Simulation summary

With rev-vdW-DF2//r2SCAN+rVV10, we obtain for the reaction MoO2Cl2 → MoO2Cl* + Cl* at a full inhibitor layer of isopropanol (bound by iPrOH → C3H7O* + ½ H2; 5.0 per nm²) on TiN (100), bare (1.78 nm² of surface per supercell) (remark: not checked against measurements) a reaction energy with the products still adsorbed, referenced to the separated reactants of -0.25 eV.
Calculations on tetrakis(dimethylamido)hafnium adsorbed on a full inhibitor layer of imidazole (bound by imidazole → C3H3N2* + ½ H2; 6.1 per nm²) on bare tungsten(110) (1.48 nm² of surface per supercell) with r2SCAN+rVV10 (remark: not checked against measurements) yield an energy change on adsorption of the intact molecule (negative if bound) of -0.75 eV.
Calculations on the reaction O-H* + Mn(iPr-amd)2 → O-Mn(iPr-amd)* + HiPr-amd (Mn(iPr-amd)2 = bis(N,N'-diisopropylacetamidinato)manganese) at a full inhibitor layer of (dimethylamino)trimethylsilane (bound by SiMe3(NMe2) + H* → SiC3H9* + C2H7N; 0.7 per nm²) on methylated amorphous SiO2 with 2.8 × 10¹⁴ Si-CH3/cm² and 1.4 × 10¹⁴ OH/cm² (SiOCH model) (A = 1.45 nm², P = 10 Pa) with transition-state theory on HSE06-D3(BJ)//r2SCAN+rVV10 (remark: not checked against measurements; from a constrained structure, not a true saddle; one patch of a glass that a learned potential made; the slab may have a lower form; with estimated vibrations) yield an Arrhenius activation energy of the surface reaction starting from the adsorbed state at 250 °C of 0.29 eV, a log10[k(250 °C)/s⁻¹] for the adsorbed precursor state reacting of 6.5, a lg(k_rev/s⁻¹), T = 250 °C of 3.0 and a log10 of the forward rate per site in s⁻¹ at 250 °C, ignoring the reverse reaction of 0.3.
Calculations on the reaction Hf(NMe2)4 → Hf(NMe2)3* + NMe2* (Hf(NMe2)4 = tetrakis(dimethylamido)hafnium) at a full inhibitor layer of aniline (bound by aniline → C6H6N* + H*; 1.7 per nm²), less one molecule per cell, on adsorbate-free amorphous HfO2 (1.19 nm² of surface per supercell) with optB88-vdW//r2SCAN+rVV10 (remark: not checked against measurements; one patch of a glass that a learned potential made; other bonds change too; the reference layer relaxed to a lower form) yield a reaction energy with the products still adsorbed, referenced to the separated reactants of -3.97 eV.